Computed values

PBEsol ΔSCF on r²SCAN+rVV10 geometries gives a surface Pt atom (bonded to 9 Pt, and to W of the adsorbate; 0.1 Å above the adsorbate-free surface's top heavy atom; Pt-Pt 2.71 to 2.93 Å, Pt-adsorbate W 2.65 Å; one of 2 alike) beside the adsorbed product of the step W(CO)5* → W(CO)4* + CO* (earlier: W(CO)6 dissociates at its bond to CO) on bare Pt(111) (coverage 0.94 per nm²) (remark: its lab check passed, but had no case like this; the program warned about the relaxation's electronic state; the product may have lower forms) a BE(Pt 4f7/2) relative to the Fermi edge with single-line experimental calibration of 71.27 eV and a Pt 4f7/2 core-level shift with respect to the substrate line of 0.21 eV.